Within hybrid DFT (HSE06), La4InSbS9 (space group P41212) (at the r2SCAN geometry) is found to have a calculated smallest direct gap of 3.20 eV. Experiment gives it an optical gap of 2.07 eV.